Calculated properties

Calculations on the decomposition of Ir(CH<sub>2</sub>CHCH<sub>2</sub>)* to Ir* + CH<sub>2</sub>CHCH<sub>2</sub>* over silicon-terminated IrSi(011) (indexed with b < a < c) with rev-vdW-DF2 (remark: the surface itself rearranges; the barrier may be far too high, as the path may not begin at the reactant's lowest pose) yield a d(Ir–C) at the transition state for the bond being cleaved of 3.21 Å, a ν‡ (magnitude of the imaginary frequency, fixed slab) of 50 cm⁻¹, a net Bader charge of the adsorbate at the transition state of -1.49 e and a ΔZPE‡ (forward) of -0.03 eV.

With rev-vdW-DF2, we obtain for the formation of IrO* and chd* from IrO(chd)* on the Ir(111) facet (chd: 1,3-cyclohexadiene) a d(Ir–C) at the transition state for the bond being cleaved of 3.27 Å, a ν‡ (magnitude of the imaginary frequency, fixed slab) of 73 cm⁻¹, a net Bader charge of the adsorbate at the transition state of -0.52 e and a ΔZPE‡ (forward) of -0.04 eV.